First-principles data

r²SCAN+rVV10 run on amorphous Si3N4 with surface densities of 4.3 NH2 and 4.3 NH per nm², (2,4-dimethylpentadienyl)(ethylcyclopentadienyl)ruthenium adsorbed, 1.16 nm² supercell (remark: one patch of a glass that a learned potential made; the slab has a lower form) finished: Δμ per cell on adsorption (positive for positive end outward) = 0.13 e Å, zero-point vibrational energy correction to E_ads = 0.03 eV, entropy of adsorption in the harmonic approximation at 250 °C and 1 bar = -195 J/(mol K)
r²SCAN+rVV10 run on W(110) (clean surface), pyrrole adsorbed, 1.13 nm² supercell finished: Δμ per cell on adsorption (positive for positive end outward) = 0.66 e Å, adsorbate-induced work function shift = -1.07 eV, zero-point vibrational energy correction to E_ads = -0.03 eV, entropy of adsorption in the harmonic approximation at 250 °C and 1 bar = -200 J/(mol K)
r²SCAN+rVV10 run on amorphous HfO2 with 6.7 OH per nm², butylamine adsorbed, 1.19 nm² cell (remark: one patch of a glass that a learned potential made) finished: Δμ per cell on adsorption (positive for positive end outward) = 0.24 e Å, zero-point vibrational energy correction to E_ads = 0.08 eV, entropy of adsorption in the harmonic approximation at 250 °C and 1 bar = -192 J/(mol K)
r²SCAN+rVV10 run on amorphous SiO2 with 4.1 OH/nm², butylphosphonic acid adsorbed, 1.45 nm² supercell (remark: one patch of a glass that a learned potential made; the slab has a lower form) finished: Δμ per cell on adsorption (positive for positive end outward) = -0.05 e Å, zero-point vibrational energy correction to E_ads = 0.10 eV, entropy of adsorption in the harmonic approximation at 250 °C and 1 bar = -241 J/(mol K)